CuSbSe (space group Pnma) by DFT-r2SCAN → quadrupole coupling size (Sb) 281 MHz, highest NQR line (Sb) 74.4 MHz, field gradient Vzz (Se) 29.6 ×10²¹ V/m², field gradient's asymmetry (Se) 0.01